Computed values

Q: What does r²SCAN give for an In atom (bonded to 6 O; 3.88 Å from the defect) at an O vacancy holding one H (charge +1; as H on metal; the missing O was bonded to 2 Ga and 1 Zn; nearest metals Ga at 1.8 Å, Zn at 1.8 Å, Ga at 2.9 Å, Zn at 3.8 Å and Ga at 3.9 Å) in amorphous InGaZnO4 (remark: such values missed their lab check, which had only other elements; a learned potential made the glass)?
A: The ¹¹⁵In C_Q is -227 MHz and the asymmetry parameter η of the electric field gradient tensor is 0.49.